1. a Si dangling bond (backed by three N) with P in place of the Si near the interface of Si3N4 on the polar faces of GaN, 5.1 Å into the amorphous Si3N4 from interface 2, the N face, (000-1), of GaN against Si3N4: TASK (remark: one site in one model; the same calculation in HSE06 missed its lab check) thermodynamic charge-state transition energy (0/-1) from the valence band top of GaN 2.78 eV
2. C in Fd-3m, Fe on C's site, charge +1, spin 1/2, about D2d symmetry, nucleus: C with 4 C at 1.54 Å, 3.56 Å from the atom with the most spin, mean of 4 alike: r2SCAN on HSE06 geometries (remark: in a test radical the isotropic part was over 25% off the all-electron value) ¹³C isotropic hyperfine parameter a_iso 0.31 MHz, axial component b of the carbon-13 hyperfine tensor (A∥ = a + 2b) 0.49 MHz
3. amorphous In-Zn oxide (In:Zn = 2:1), O atom (bonded to 3 In and 1 Zn; 3.20 Å from the defect) at an O vacancy with one H 4.4 Å away (charge -1; as H on metal; the missing O was bonded to 2 In and 2 Zn; the metals nearest to the vacant site are In at 1.8 Å, In at 2.0 Å, Zn at 2.2 Å, Zn at 3.2 Å and In at 3.5 Å): r2SCAN (remark: such values missed their lab check; a learned potential made the glass; the structure isn't a minimum in HSE06; it may ionize in a larger cell; metals trap two of the electrons, and in HSE06 such forms are almost never as stable as charge +1) nuclear quadrupole coupling constant C_Q of ¹⁷O 2.93 MHz, η_Q 0.64
4. amorphous multicomponent oxide with In, Ga and Zn cations in a mole ratio of 2:1:3, Zn atom (bonded to 4 O at 1.90 to 2.05 Å), non-defective cell, melt-quench realization 6: HSE06 on r2SCAN geometries (remark: such values missed their lab check; a learned potential made the glass) zinc-67 quadrupolar coupling C_Q -21.4 MHz
5. monoclinic ZrO2 in #14, La_Zr–C_O center, charge +3, on the O site with 3 Zr at 2.05 to 2.16 Å, atom: O with 1 C at 1.32 Å, 2 Zr at 2.30 to 2.32 Å and 1 La at 2.46 Å, 1.3 Å from the defect: r2SCAN ΔSCF (remark: such values missed their lab check) O 1s core-level shift relative to the same site in the perfect crystal 3.41 eV, O 1s core-level binding energy shift relative to the average over O sites in the perfect crystal 3.18 eV, O 1s BE shift due to initial-state effects, relative to the same lattice site in the pristine bulk 2.88 eV, ΔE_B(O 1s) due to final-state effects (vs. the same site in the pristine host) 0.53 eV
6. tetragonal BaTiO3(001) thin film (space group P4mm) with platinum (001) top and bottom electrodes shorted together, 17 cation planes thick, ending in BaO, fcc Pt strained to fit the film, abrupt single-domain model, with Ca in place of all the outermost cations at its top interface, polarized away from the top interface, reached by spontaneous reversal from the opposite polarity, planes counted from the interface that the polarization points away from: r2SCAN+rVV10 (remark: not checked against measurements) layer-resolved density of states at E_F for cation layer 7 9.5e-07 per eV per cation, layer-resolved density of states at E_F for cation layer 8 9.8e-06 per eV per cation, layer-resolved density of states at E_F for cation layer 9 6.7e-08 per eV per cation, layer-resolved density of states at E_F for cation layer 10 2.7e-06 per eV per cation, layer-resolved density of states at E_F for cation layer 11 4.3e-08 per eV per cation, layer-resolved density of states at E_F for cation layer 12 2.3e-05 per eV per cation
7. exchange reaction C2H5NO2 + [Ge(C2H4NO2)(OH)4]⁻ ⇌ H2O + [Ge(C2H4NO2)2(OH)3]⁻ in aq. solution, ligand, in any protonation state: glycinate: LC-ωPBE-D3(BJ)/SMD//B3LYP-D4 with no outer waters (remark: not checked against measurements, and ωB97M-V/SMD's mean absolute error on binding constants is 9.3 log units) log K value for the reaction at 25 °C 0.4
8. indium gallium oxide (amorphous, 2 In per 1 Ga), O atom (neighbours Ga at 2.07 Å (which has 6 O), In at 2.11 Å (6 O), In at 2.14 Å (6 O), In at 2.42 Å (7 O); 3.67 Å from the defect) at an O vacancy (charge +2; the missing O was bonded to 2 In and 2 Ga; nearest metals In at 1.8 Å, Ga at 2.1 Å, In at 2.2 Å, Ga at 2.6 Å and Ga at 3.4 Å): HSE06 on r2SCAN geometries (remark: such values missed their lab check; a learned potential made the glass; includes a lasting rearrangement of the glass) nuclear quadrupole coupling constant C_Q of ¹⁷O -2.00 MHz, η_Q 0.79
9. indium zinc oxide (amorphous, 1 In per 2 Zn), Zn atom (bonded to 4 O; to 5 O without the defect; 2.59 Å from the defect) at interstitial H (charge -1; as a hydroxyl; nearest metals Zn at 2.5 Å, Zn at 2.6 Å, Zn at 2.7 Å, Zn at 2.8 Å and Zn at 2.9 Å): r2SCAN (remark: not checked against measurements; a learned potential made the glass; it may ionize in a larger cell; metals trap two of the electrons, and in HSE06 such forms are almost never as stable as charge +1; includes a lasting rearrangement of the glass; without the cell's charged background, about 0.2 eV higher per unit of positive charge; with the core hole its sign may differ) initial-state contribution to the Zn 1s binding energy shift from the average over Zn atoms in the defect-free film 0.31 eV, Zn 1s binding energy shift in the initial-state approximation, relative to the same atom without the defect 0.33 eV
10. SiH2I adsorbed on Si-terminated TaSi2(10-12) precovered with 6.5 I per nm², 1.53 nm² cell: RPBE//rev-vdW-DF2 (remark: the same calculation in rev-vdW-DF2 missed its lab check on clean surfaces; the surface itself rearranges; the layer rearranges into a higher form than its reference, and a lower one may exist; the search may have missed a lower arrangement of the layer) formation energy (gas-phase references: SiH4, HI, H2) 1.03 eV, adsorption energy relative to that on the clean surface (positive = destabilized) 2.01 eV
11. InGaZnO4 in #10, F_i–Li_Zn center, Ga and Zn ordered in rows, charge -1, spin 1/2, about C1 symmetry, nucleus: In with 6 O at 2.14 to 2.23 Å, 5.04 Å from the atom with the most spin: HSE06 (remark: the isotropic part lacks core polarization) ¹¹⁵In isotropic hyperfine constant -3.97 MHz, ¹¹⁵In anisotropic HF coupling A_aniso (A∥ = A_iso + 2A_aniso) 0.17 MHz
12. gallium zinc oxide (amorphous, 2 Ga per 1 Zn), O atom (neighbours Ga at 1.87 Å (which has 4 O), Ga at 1.87 Å (4 O), Zn at 1.92 Å (4 O); 3.9 Å from the defect) at an O vacancy (charge 0; the missing O was bonded to 3 Ga; nearest metals Ga at 1.4 Å, Ga at 2.2 Å, Ga at 2.8 Å, Zn at 3.3 Å and Ga at 3.3 Å), spectral broadening 1 eV, measured ZnO peak used as the energy calibration standard: LAK with a full core hole on r2SCAN geometries (remark: such values missed their lab check; a learned potential made the glass) X-ray absorption onset E_onset at the O K edge (0.25 Mb criterion) 532.50 eV, O K-edge XAS centroid (528–548 eV) 538.77 eV, O K-edge NEXAFS peak position (1st of 4) 533.5 eV, O K-edge XAS peak position (peak 2 of 4) 534.9 eV, O K-edge absorption peak energy (3rd of 4 peaks) 537.1 eV, location of the 4th of 4 maxima in the O K-edge absorption cross-section 540.6 eV
13. gas-phase dissociative ionization e⁻ + Co(CO)2(NO)(PMe3) → Co(CO)2(PMe3)⁺ + NO + 2 e⁻: B2GP-PLYP-D3(BJ)//ωB97X-D3(BJ) (remark: not checked against measurements) thermochemical onset at 0 K 7.87 eV
14. hydroxylated wz-ZnO(0001) (5.6 μ-OH nm⁻²), Cl atom (in Cl2HSi; bonded to Si; Cl-Si 2.11 Å) of reacted SiHCl3 (split into Cl2HSi (on O) and Cl (on Zn)), surface coverage 0.92 nm⁻²: PBEsol ΔSCF on r2SCAN+rVV10 geometries (remark: not checked against measurements; the slab has an unscreened polarization field; other products may be lower) Cl 2p3/2 core-level shift (CLS) from the line of Cl bound to Si in gas-phase SiHCl3 -3.30 eV
15. amorphous Ga2O3 (a-Ga2O3), O atom (bonded to 3 Ga; 3.52 Å from the defect) at interstitial H (charge -1; as a hydroxyl; nearest metals Ga at 2.4 Å, Ga at 2.4 Å, Ga at 2.6 Å, Ga at 2.6 Å and Ga at 2.6 Å): HSE06 on r2SCAN geometries (remark: such values missed their lab check; a learned potential made the glass; metals trap two of the electrons; includes a lasting rearrangement of the glass) nuclear quadrupole coupling constant C_Q of ¹⁷O 6.93 MHz
16. 4H-SiC in P63mc, Mo on Si's site, 4H polytype, charge -1, spin 3/2, on the quasi-cubic site of Si, about Cs symmetry, nucleus: Si with 4 C at 1.85 to 1.89 Å, 3.11 Å from the atom with the most spin, mean of 2 alike: r2SCAN on HSE06 geometries (remark: the isotropic part lacks core polarization) isotropic hyperfine interaction with the ²⁹Si nucleus -27.8 MHz, axial spin-dipolar term b of the ²⁹Si A-tensor (A∥ = a_iso + 2b) -1.03 MHz
17. •Si≡Si3 defect near the HfO2/Si(001) interface, 0.7 Å into the Si from interface 2, the lower (001) face of Si against HfO2, total charge 0, reaction: Si-H + NH3 → Si-NH2 + H2: HISS (remark: one path at one site in one model; an end point may not be fully relaxed; the products have a lower arrangement; not checked against measurements) E_FS − E_IS -0.06 eV
18. Ta2AlC in #194, Ni_Ta defect: RPBE on r2SCAN geometries (remark: not checked against measurements) solution energy of Ni relative to bulk Ni and bulk Ta 2.04 eV
19. Zr_Zn at the 180° (21-30) domain wall in wurtzite ZnO, IDB* inversion domain boundary, kinks every 2½ unit cells, wall step by motion of these kinks, defect charge +2, 1 defect per 89 Å² of wall: LDA on r2SCAN+rVV10 geometries (remark: not checked against measurements; uncorrected for its images' field, which can attract the wall) domain-wall step barrier through the defect, easier direction 0.092 eV, E_a for the wall step through the defect, harder direction 0.094 eV, overall energy barrier for the domain wall to pass the defect, easier direction 0.806 eV, overall energy barrier for the domain wall to pass the defect, harder direction 0.806 eV
20. MgO in Fm-3m, Li on Mg's site next to interstitial H, charge 0, Cs symmetry, local vibrational mode: the 2nd highest of 2, a bend or wag of H across its bond to O: r2SCAN harmonic frequency 1220 cm⁻¹, harmonic wavenumber with deuterium substituted for the hydrogen atom of the defect 909 cm⁻¹, harmonic frequency with ⁶Li replacing ⁷Li at the defect's Li site 1225 cm⁻¹
21. the reaction CH3C(O)2CHC(CH3)O* + O* → CH3C(O)2CHC(CH2)O* + OH* on Ir(100): r2SCAN+rVV10//rev-vdW-DF2 (remark: not checked against measurements) energy change of the surface reaction, each species adsorbed on its own -0.86 eV
22. heavily doped BP (F-43m) with 1.56% substitution of P by O ([O] = 6.7×10²⁰ cm⁻³), periodic dopant array, charge state q = 0, cell fixed to the undoped r2SCAN lattice, local symmetry 3m, no SOC: LAK on r2SCAN geometries (remark: not checked against measurements) O-projected weight of the conduction-band edge 1.9 %, conduction band edge spin splitting (minority minus majority) -0.106 eV
23. O vacancy plus F close to the interface between orthorhombic-phase Hf0.5Zr0.5O2(100) and amorphous SiO2, d = 0.7 Å from interface 1, in the o-Hf0.5Zr0.5O2 region: HSE06 (remark: one site in one model; a lower state of another sort isn't counted; not checked against measurements) binding energy (positive if bound) relative to a free F atom (Fermi level at the VBM of orthorhombic Hf0.5Zr0.5O2) 2.39 eV, binding energy (positive if bound) relative to a free F atom (Fermi level at mid-gap of orthorhombic Hf0.5Zr0.5O2) 5.17 eV
24. amorphous multicomponent oxide with In, Ga and Zn cations in a mole ratio of 1:1:2, O atom (bonded to 2 In, 1 Ga and 1 Zn; 2.97 Å from the defect) at an O vacancy (charge 0; the missing O was bonded to 1 In, 1 Ga and 2 Zn; nearest metals Zn at 1.8 Å, In at 1.9 Å, Zn at 1.9 Å, Ga at 2.5 Å and Zn at 3.4 Å): HSE06 on r2SCAN geometries (remark: such values missed their lab check; a learned potential made the glass) nuclear quadrupole coupling constant C_Q of ¹⁷O 3.64 MHz
25. first transition state for Ge–O bond cleavage in Ge(OH)3-OGe(OH)3 (GeO2 cluster model) by H3PO4 in water, 4 further explicit waters, etchant at 1 mol/L, associative path; at this point: Ge-O forms: ωB97M-V/SMD//B3LYP-D4 WBI of the Ge–O bond to the leaving group 0.68, partial charge on the central Ge from IAO population analysis 1.75 e, partial charge on the leaving oxygen from intrinsic atomic orbital analysis -0.92 e, Ge-O Wiberg bond order (forming bond) 0.22
26. decomposition of adsorbed (CH3)2NNH2 to adsorbed N(CH3)2 and adsorbed NH2 on Ru(0001) with 9.8 preadsorbed O atoms per nm², simulation cell of 1.02 nm² in the surface plane: harmonic transition-state theory on rev-vdW-DF2 (remark: this method missed its lab check on clean surfaces' barriers; any barrier to entering the layer is left out; may be too fast, as any rise to the separated fragments isn't counted) log10 of the reactive sticking probability at 300 °C, assuming no blocking by the layer 0.0
27. Ag in #225, N_i defect, minimum-energy position, CN = 6 (N–Ag), via dissociation of NH3 into dissolved N and free H2: PBEsol on rescaled r2SCAN geometries (remark: the same calculation in r2SCAN missed its lab check on heats of solution) E_sol (no ZPE) 4.15 eV, solution energy including r2SCAN zero-point energy 3.71 eV
28. freestanding (101)-oriented tetragonal ZrO2 (P42/nmc) thin film with a thickness of 6 cation layers, indexed on a 3.6 × 3.6 × 5.2 Å cell, with 2 H2O taken up on each face, doped with 2 La for Zr and 1 O vacancy per 45 Å² cell, dopants in the second cation layer: LDA on r2SCAN+rVV10 geometries (remark: not checked against measurements; includes a lasting rearrangement of the host) E_sol (from h-La2O3, releasing m-ZrO2) -0.457 eV per La
29. oxygen vacancy near the SiO2/Si(111) interface, 2.2 Å deep in the a-SiO2 layer measured from interface 2, bonded to 2 Si: TASK (remark: one site in one model; shallow levels aren't counted) Fermi-level-independent charge state within the band gap of Si 0.00 e
30. MoCl4 + SiHCl → Mo(SiHCl2)Cl3 (insertion, gas phase): PBE0-D3(BJ)//ωB97X-D3(BJ) (remark: the same calculation in ωB97M-V missed its lab check on transition metals' reaction enthalpies) enthalpy change from reactants to products at 298 K -220.9 kJ mol⁻¹
31. W(110) + 0.5 ML O (2×1, 3-fold hollow) + 14.2 Cl(ads) per nm², removal of one surface atom as WCl3(g), lateral cell area of 1.13 nm²: RPBE//r2SCAN+rVV10 (remark: not checked against measurements; a rebuilt layer, which a real surface needn't reach; an upper bound) ΔE_removal at the most favorable site found, with any ligands drawn from the surface 1.58 eV
32. Si(001)-(2×1):H, reaction Ga(CH3)3(g) + H* → Ga(CH3)2* + CH4(g) (exchange with a surface group; the two bonds swap partners) at a surface Ge atom next to Ge, periodic cell with a 2.36 nm² cross section: transition-state theory on r2SCAN+rVV10 (remark: not checked against measurements) base-10 logarithm of the forward reaction rate constant (s⁻¹) from the adsorbed complex at 800 °C 7.9, base-10 logarithm of the forward reaction rate constant (s⁻¹) from the adsorbed complex at 1000 °C 8.5